Relaxed structures from a DFT study of O on C's site at the perfect screw dislocation in SiC (F-43m)

They can include metastable forms and reference structures, such as a clean host or a free molecule. Learned potentials proposed many of the starting structures, and made any amorphous part.

The defect in the dipole's cell (C287OSi288, charge +1, net moment 1 μB), relaxed in r2SCAN:
576
Lattice="16.3671 -15.1168 1.5399 15.8743 15.1168 -1.5401 0 0 12.3218" pbc="T T T"
Si 23.153 7.869 -0.748
C 10.638 7.196 -0.576
C 21.361 7.272 -0.593
Si 10.641 5.308 -0.523
Si 12.421 7.831 -0.467
Si 19.551 10.425 -0.46
C 14.235 4.708 -0.384
C 19.582 4.756 -0.44
Si 16.009 5.357 -0.378
C 16 7.244 -0.411
Si 17.779 7.891 -0.44
C 12.417 9.718 -0.439
C 17.77 9.779 -0.398
Si 14.193 10.365 -0.366
Si 14.261 2.821 -0.274
C 14.172 12.252 -0.255
Si 15.937 12.91 -0.223
C 10.922 -0.393 0.047
Si 26.047 0.262 0.01
Si 31.335 0.306 0.015
C 15.875 14.796 -0.029
Si 4.422 0.368 0.068
Si 23.039 0.473 0.065
C 19.771 -2.809 0.311
Si 10.877 -2.281 0.295
C 4.372 2.249 0.298
Si 27.694 2.793 0.338
Si 21.541 -2.157 0.373
C 25.917 2.133 0.442
C 9.128 -2.992 0.523
Si 6.146 2.868 0.503
Si 9.095 -4.819 0.601
C 6.142 4.754 0.582
C 23.403 -5.346 0.668
Si 24.062 5.348 0.698
C 24.066 7.232 0.739
C 7.285 -5.365 0.841
Si 7.936 5.337 0.814
C 7.943 7.226 0.77
Si 25.196 -4.763 0.921
C 22.257 4.793 0.926
Si 9.74 7.817 0.929
C 25.193 -2.873 1.007
Si 22.248 2.943 1.015
Si 20.462 7.908 0.986
C 20.46 9.798 1.034
Si 5.422 -2.137 1.144
C 8.27 -0.462 1.121
C 9.804 2.144 1.073
C 11.551 4.685 1.063
Si 13.33 5.326 1.131
Si 18.683 5.384 1.109
C 13.321 7.214 1.092
C 18.679 7.27 1.083
Si 15.1 7.86 1.129
Si 11.523 10.334 1.094
C 3.65 -2.799 1.201
Si 26.968 -2.261 1.227
C 20.492 2.252 1.217
Si 11.575 2.795 1.175
C 16.908 4.736 1.171
C 15.09 9.747 1.166
Si 16.866 10.397 1.168
C 15.163 2.193 1.303
Si 16.927 2.85 1.278
C 16.837 12.284 1.283
C 26.917 -0.379 1.514
C 18.744 -0.292 1.535
Si 1.751 0.339 1.548
Si 9.947 0.266 1.461
Si 15.222 0.307 1.506
Si 20.474 0.362 1.456
C 13.472 -0.351 1.554
C 5.317 -0.257 1.577
Si 28.684 0.28 1.57
C 15.406 -12.924 1.748
Si 13.518 -2.237 1.745
Si 17.175 -12.267 1.771
C 17.082 -2.834 1.766
Si 18.844 -2.176 1.782
C 28.61 2.164 1.817
Si 3.474 2.875 1.84
C 17.153 -10.381 1.878
Si 13.578 -9.791 1.918
Si 18.93 -9.735 1.94
Si 15.346 -7.257 1.919
C 15.336 -5.371 1.882
Si 17.11 -4.721 1.88
C 11.755 -2.889 1.851
C 11.796 -10.437 1.985
C 13.567 -7.905 1.955
C 18.925 -7.846 1.966
C 20.706 -5.316 2.015
Si 11.765 -4.773 1.957
C 22.507 -2.787 2.046
Si 8.181 -2.25 2.009
Si 9.985 -7.286 2.122
Si 20.708 -7.209 2.063
C 9.986 -5.408 2.121
Si 22.498 -4.696 2.143
Si 6.997 0.444 2.106
C 7.052 2.308 2.096
Si 24.986 2.819 2.113
C 24.98 4.702 2.167
Si 23.155 7.882 2.334
Si 6.378 -4.695 2.444
C 8.858 4.696 2.428
C 26.114 -5.426 2.471
C 6.386 -2.794 2.539
C 23.175 2.337 2.513
Si 8.858 2.803 2.494
Si 21.356 5.406 2.505
C 10.64 7.197 2.513
C 21.361 7.283 2.494
Si 24.307 -2.258 2.562
Si 23.07 0.479 2.561
C 19.58 4.764 2.643
Si 10.646 5.31 2.561
Si 12.423 7.831 2.616
Si 17.777 7.889 2.641
C 12.418 9.717 2.646
Si 19.549 10.42 2.621
C 27.887 -2.898 2.744
C 14.231 4.703 2.698
Si 16.007 5.354 2.703
C 15.999 7.241 2.67
C 17.769 9.776 2.682
Si 14.194 10.365 2.717
Si 2.729 -2.175 2.807
Si 29.649 -2.239 2.847
C 12.48 2.161 2.78
C 17.825 2.227 2.84
Si 14.254 2.814 2.807
Si 19.587 2.882 2.751
C 14.171 12.253 2.83
Si 15.936 12.911 2.862
C 29.613 -0.353 3.049
C 21.413 -0.256 3.032
Si 12.533 0.279 3.044
Si 17.858 0.341 3.038
C 10.731 -0.376 3.133
C 2.629 -0.292 3.057
C 16.119 -0.322 3.075
Si 26.081 0.27 3.143
Si 31.358 0.308 3.088
Si 4.365 0.36 3.141
C 15.874 14.797 3.063
C 18.075 -12.891 3.29
Si 14.508 -12.298 3.326
C 14.418 -2.866 3.302
Si 16.178 -2.207 3.27
C 14.48 -10.411 3.433
Si 16.257 -9.761 3.428
C 18.015 -5.338 3.447
Si 14.439 -4.751 3.414
C 19.768 -2.799 3.387
Si 10.835 -2.252 3.376
Si 21.536 -2.138 3.442
C 24.391 -0.458 3.448
C 4.371 2.251 3.379
Si 27.704 2.8 3.418
C 19.827 -10.358 3.487
C 16.246 -7.873 3.46
Si 12.671 -7.283 3.513
Si 18.025 -7.227 3.489
C 12.666 -5.4 3.483
Si 19.794 -4.693 3.508
C 25.931 2.146 3.525
Si 10.897 -9.802 3.571
Si 21.607 -9.728 3.627
C 10.891 -7.923 3.617
C 21.607 -7.845 3.636
C 9.046 -2.82 3.599
Si 6.136 2.923 3.594
C 23.406 -5.364 3.744
Si 9.066 -4.742 3.679
C 6.138 4.784 3.67
Si 23.399 -7.251 3.793
Si 24.056 5.348 3.776
C 24.063 7.233 3.817
C 7.28 -5.345 3.923
Si 7.941 5.343 3.896
C 7.944 7.232 3.852
Si 25.219 -4.826 3.979
C 25.252 -2.993 4.05
C 22.257 4.771 4.01
Si 9.74 7.82 4.021
Si 22.253 2.895 4.09
C 11.546 4.674 4.148
Si 20.458 7.908 4.07
C 20.453 9.792 4.118
Si 5.423 -2.158 4.223
C 9.785 2.117 4.177
Si 13.328 5.321 4.213
Si 18.68 5.385 4.192
C 13.321 7.21 4.174
C 18.677 7.269 4.165
Si 15.1 7.858 4.211
C 15.092 9.746 4.248
Si 11.523 10.332 4.181
Si 16.868 10.398 4.249
C 3.649 -2.81 4.28
Si 27.004 -2.286 4.291
C 20.486 2.254 4.293
Si 11.565 2.78 4.265
C 16.907 4.737 4.253
C 15.163 2.193 4.383
Si 16.926 2.851 4.359
C 16.841 12.285 4.364
Si 20.504 0.372 4.519
C 13.47 -0.354 4.605
C 27.046 -0.396 4.555
C 5.258 -0.291 4.634
C 18.758 -0.285 4.607
Si 1.754 0.34 4.643
Si 15.217 0.306 4.572
Si 28.745 0.277 4.633
Si 6.979 0.418 4.622
Si 9.901 0.241 4.72
C 15.415 -12.923 4.828
C 17.083 -2.831 4.849
Si 13.514 -2.239 4.815
Si 17.18 -12.267 4.851
C 11.751 -2.895 4.909
Si 18.844 -2.17 4.859
C 28.623 2.161 4.893
Si 3.475 2.876 4.925
C 17.156 -10.38 4.958
Si 13.581 -9.788 4.999
Si 18.931 -9.736 5.02
C 13.57 -7.902 5.038
C 18.924 -7.849 5.046
Si 15.348 -7.255 5.001
C 15.337 -5.369 4.965
Si 11.763 -4.777 5.026
Si 17.111 -4.719 4.962
C 11.801 -10.432 5.067
Si 20.705 -7.217 5.14
C 20.699 -5.329 5.091
C 22.486 -2.826 5.099
C 24.379 -0.473 5.134
Si 9.983 -7.286 5.184
C 9.983 -5.408 5.171
Si 22.485 -4.717 5.21
C 7.042 2.241 5.155
Si 24.96 2.803 5.173
C 24.969 4.693 5.244
Si 8.175 -2.301 5.267
Si 24.29 -2.309 5.449
Si 23.153 7.873 5.415
Si 6.367 -4.708 5.534
C 8.849 4.692 5.507
C 26.11 -5.417 5.567
C 6.367 -2.821 5.642
C 8.263 -0.471 5.607
C 23.157 2.254 5.579
Si 8.839 2.797 5.573
Si 10.642 5.306 5.643
Si 21.356 5.401 5.579
C 10.639 7.194 5.595
C 21.359 7.276 5.574
C 19.58 4.761 5.725
Si 12.423 7.828 5.698
Si 17.779 7.892 5.723
C 12.419 9.715 5.728
Si 19.551 10.426 5.703
C 27.881 -2.9 5.836
Si 19.589 2.88 5.827
C 14.235 4.707 5.78
Si 16.009 5.357 5.785
C 16.001 7.244 5.752
C 17.771 9.779 5.765
Si 14.195 10.363 5.798
Si 2.735 -2.17 5.888
Si 29.645 -2.243 5.934
C 12.499 2.164 5.863
C 17.827 2.226 5.922
Si 14.261 2.821 5.889
C 14.172 12.25 5.912
Si 15.937 12.909 5.942
Si 26.023 0.242 6.026
C 29.597 -0.357 6.15
C 2.66 -0.286 6.145
C 21.351 -0.295 6.088
Si 12.616 0.279 6.123
Si 17.862 0.341 6.112
Si 23.062 0.431 6.057
C 15.874 14.795 6.141
C 10.923 -0.392 6.21
C 16.111 -0.32 6.158
Si 31.348 0.306 6.182
Si 4.423 0.369 6.231
C 18.075 -12.89 6.373
Si 14.514 -12.295 6.405
C 14.411 -2.861 6.383
Si 16.175 -2.206 6.351
C 14.483 -10.41 6.513
Si 16.259 -9.76 6.508
C 16.247 -7.874 6.54
C 18.016 -5.341 6.528
Si 14.435 -4.749 6.494
C 19.767 -2.811 6.467
Si 10.877 -2.281 6.457
Si 21.527 -2.154 6.498
C 4.373 2.25 6.46
Si 27.689 2.781 6.483
C 19.828 -10.355 6.57
Si 10.888 -9.802 6.648
Si 12.667 -7.281 6.593
Si 18.025 -7.228 6.569
C 12.658 -5.395 6.564
Si 19.793 -4.7 6.586
C 25.902 2.113 6.572
Si 21.607 -9.72 6.718
C 10.881 -7.914 6.697
C 21.608 -7.836 6.72
C 9.128 -2.991 6.685
Si 6.147 2.869 6.665
C 6.143 4.758 6.743
C 23.403 -5.346 6.821
Si 9.095 -4.818 6.763
Si 23.401 -7.243 6.875
Si 24.063 5.347 6.854
C 7.942 7.234 6.931
C 24.065 7.23 6.9
C 7.284 -5.362 7.003
Si 25.194 -4.767 7.048
Si 7.937 5.341 6.976
C 25.186 -2.847 7.098
C 22.263 4.777 7.086
Si 9.734 7.834 7.09
C 9.804 2.145 7.235
Si 22.26 2.92 7.15
C 11.551 4.685 7.227
C 18.68 7.27 7.246
Si 20.462 7.908 7.151
C 20.46 9.797 7.197
Si 5.423 -2.136 7.306
C 8.27 -0.461 7.282
Si 11.575 2.796 7.338
C 16.909 4.737 7.335
Si 13.331 5.326 7.294
Si 18.683 5.385 7.273
C 13.322 7.214 7.256
Si 15.101 7.86 7.292
C 15.09 9.746 7.329
Si 11.519 10.342 7.253
Si 16.866 10.396 7.331
C 3.65 -2.799 7.364
Si 26.974 -2.264 7.362
C 20.499 2.249 7.372
Si 16.928 2.851 7.443
C 16.837 12.283 7.446
C 15.165 2.194 7.467
C 26.861 -0.385 7.617
Si 9.947 0.266 7.623
Si 20.481 0.361 7.594
C 13.473 -0.351 7.718
C 5.317 -0.256 7.739
C 18.757 -0.294 7.7
Si 1.75 0.339 7.714
Si 15.223 0.308 7.673
Si 28.667 0.275 7.703
C 15.411 -12.924 7.911
Si 17.178 -12.266 7.934
C 17.087 -2.833 7.929
Si 13.518 -2.237 7.909
Si 18.851 -2.179 7.944
C 17.155 -10.379 8.04
C 15.337 -5.371 8.043
Si 17.112 -4.721 8.042
C 11.755 -2.89 8.013
C 28.597 2.155 7.97
Si 3.475 2.876 8.002
C 11.791 -10.445 8.141
Si 13.576 -9.795 8.076
Si 18.932 -9.733 8.101
C 13.567 -7.908 8.115
C 18.928 -7.843 8.127
Si 15.346 -7.258 8.079
Si 11.765 -4.774 8.119
Si 20.71 -7.207 8.223
C 20.711 -5.31 8.174
C 22.522 -2.773 8.199
Si 8.181 -2.249 8.171
Si 24.983 2.807 8.239
Si 9.985 -7.287 8.282
C 9.986 -5.409 8.283
Si 22.502 -4.703 8.3
Si 6.998 0.445 8.268
C 7.053 2.31 8.257
C 24.979 4.688 8.321
Si 23.088 0.445 8.457
Si 23.156 7.877 8.495
C 26.099 -5.39 8.628
Si 6.378 -4.695 8.607
Si 24.31 -2.319 8.617
C 8.857 4.7 8.588
C 6.386 -2.794 8.701
C 23.196 2.271 8.656
Si 8.859 2.806 8.655
Si 10.644 5.318 8.722
Si 21.362 5.391 8.665
C 10.636 7.211 8.672
C 21.364 7.273 8.656
C 19.584 4.758 8.804
C 15.999 7.241 8.832
Si 12.421 7.837 8.777
Si 17.777 7.889 8.803
C 12.412 9.725 8.806
C 17.769 9.775 8.844
Si 19.549 10.42 8.782
C 27.869 -2.887 8.902
C 12.481 2.16 8.942
Si 19.596 2.876 8.911
C 14.231 4.703 8.859
Si 16.007 5.354 8.865
Si 14.19 10.368 8.877
Si 2.729 -2.176 8.969
Si 29.639 -2.24 9.008
O 24.452 -0.513 8.989
C 17.833 2.225 9.002
Si 14.254 2.815 8.97
C 14.163 12.256 8.99
Si 15.931 12.91 9.022
C 29.574 -0.354 9.207
C 2.629 -0.293 9.22
C 16.13 -0.321 9.239
C 21.502 -0.263 9.177
Si 12.533 0.279 9.206
Si 17.874 0.34 9.205
Si 26.074 0.258 9.249
Si 31.338 0.306 9.249
C 15.863 14.796 9.22
C 10.731 -0.376 9.294
Si 4.365 0.36 9.303
Si 16.183 -2.207 9.433
C 18.074 -12.891 9.453
Si 14.502 -12.302 9.483
C 14.422 -2.867 9.464
C 19.786 -2.796 9.548
Si 10.834 -2.252 9.537
C 4.371 2.251 9.54
C 14.475 -10.415 9.593
C 19.828 -10.355 9.649
Si 16.255 -9.762 9.588
C 16.246 -7.874 9.621
C 12.667 -5.403 9.644
C 18.02 -5.336 9.608
Si 14.44 -4.752 9.575
Si 21.559 -2.143 9.617
Si 27.689 2.777 9.573
Si 10.893 -9.81 9.726
Si 12.67 -7.287 9.673
Si 18.026 -7.226 9.651
Si 19.8 -4.691 9.672
C 25.885 2.097 9.665
Si 21.608 -9.724 9.788
C 10.889 -7.93 9.777
C 21.609 -7.839 9.797
Si 9.066 -4.744 9.84
C 9.046 -2.821 9.761
Si 6.136 2.925 9.755
C 6.138 4.787 9.83
C 23.404 -5.347 9.906
Si 24.06 5.334 9.936
Si 23.4 -7.242 9.956
C 7.942 7.239 10.012
C 24.064 7.222 9.977
C 7.28 -5.348 10.084
Si 25.201 -4.776 10.138
Si 7.941 5.348 10.057
C 25.205 -2.888 10.189
C 22.268 4.741 10.165
Si 9.733 7.84 10.177
Si 20.459 7.905 10.229
C 9.784 2.118 10.337
Si 22.272 2.857 10.253
C 11.545 4.676 10.305
C 13.32 7.212 10.332
C 18.678 7.266 10.325
C 20.453 9.789 10.278
Si 11.516 10.346 10.34
C 3.65 -2.81 10.442
Si 5.424 -2.158 10.384
Si 11.564 2.781 10.424
C 16.908 4.735 10.413
Si 13.327 5.322 10.373
Si 18.682 5.382 10.352
Si 15.1 7.859 10.371
C 15.091 9.747 10.406
Si 16.867 10.398 10.409
Si 26.986 -2.268 10.453
C 15.165 2.193 10.543
C 20.501 2.243 10.451
Si 16.929 2.85 10.52
C 16.84 12.286 10.522
C 26.949 -0.388 10.716
Si 15.22 0.306 10.732
Si 20.559 0.37 10.68
C 13.472 -0.355 10.765
C 5.259 -0.291 10.795
C 18.796 -0.286 10.765
Si 1.748 0.339 10.802
Si 28.698 0.278 10.793
Si 6.979 0.418 10.783
Si 9.9 0.241 10.88
C 15.404 -12.925 10.989
Si 17.175 -12.269 11.012
C 17.092 -2.83 11.009
Si 13.514 -2.24 10.975
Si 18.859 -2.171 11.025
C 17.153 -10.382 11.119
C 15.338 -5.371 11.125
Si 17.114 -4.719 11.124
C 11.751 -2.897 11.069
C 28.604 2.158 11.054
Si 3.473 2.875 11.085
C 11.786 -10.451 11.226
Si 13.574 -9.798 11.16
Si 18.93 -9.736 11.181
C 13.565 -7.91 11.198
C 18.925 -7.848 11.207
Si 15.346 -7.259 11.162
Si 11.762 -4.779 11.186
Si 9.983 -7.292 11.344
Si 20.707 -7.214 11.304
C 9.982 -5.412 11.331
C 20.704 -5.324 11.255
C 22.495 -2.808 11.277
C 7.042 2.241 11.315
Si 22.489 -4.705 11.383
Si 8.174 -2.301 11.428
Si 24.954 2.785 11.364
C 24.97 4.68 11.406
C 26.096 -5.383 11.723
Si 6.367 -4.71 11.694
Si 24.29 -2.278 11.703
Si 8.838 2.797 11.732
C 8.848 4.692 11.666
Si 21.359 5.394 11.733
C 6.367 -2.823 11.803
C 8.263 -0.471 11.768
C 23.158 2.25 11.778
C 27.864 -2.886 11.996
Si 2.734 -2.17 12.048
C 24.438 -0.493 11.961
C 12.498 2.164 12.021
Si 19.594 2.874 11.989
Si 29.634 -2.238 12.094
C 17.83 2.224 12.08
C 29.574 -0.353 12.304
C 2.659 -0.286 12.302
C 16.116 -0.32 12.312
C 21.369 -0.294 12.286
Si 12.616 0.278 12.282
Si 17.872 0.339 12.268
C 18.071 -12.892 12.533
C 14.412 -2.862 12.542
Si 16.177 -2.206 12.509
Si 14.504 -12.299 12.565
C 14.477 -10.414 12.673
C 19.827 -10.356 12.73
Si 16.255 -9.763 12.668
C 16.245 -7.876 12.701
Si 18.024 -7.229 12.731
C 12.658 -5.397 12.724
C 18.016 -5.341 12.689
Si 14.435 -4.749 12.655
Si 10.886 -9.809 12.812
Si 12.665 -7.283 12.755
Si 19.794 -4.698 12.752
Si 21.606 -9.72 12.879
C 10.88 -7.918 12.857
C 21.607 -7.837 12.882
Si 23.4 -7.24 13.04
